amorphous oxide of In and Zn in the atomic ratio 1:2, Zn atom (bonded to 5 O; 3.18 Å from the defect) at an O vacancy holding two H (charge +2; as one H on metal and a hydroxyl; the missing O was bonded to 2 In and 2 Zn; nearest metals Zn at 1.9 Å, In at 2.4 Å, Zn at 2.7 Å, In at 2.7 Å and Zn at 3.1 Å) by r2SCAN (remark: such values missed their lab check; a learned potential made the glass) => zinc-67 quadrupolar coupling C_Q -20.7 MHz, ηQ 0.77